Simulation summary

Q: What does hybrid DFT (HSE06) give for the N(O)-N(O) associate in alpha-quartz SiO2 in P3221 (charge -1, spin 1/2, about C1 symmetry, nucleus: O with 2 Si at 1.60 to 1.63 Å, 2.68 Å from the atom with the most spin) (remark: HSE06, which gave the structure, may spread the hole too far)?
A: The net p-electron spin within the atom's projector augmented-wave sphere is 0.017 electrons.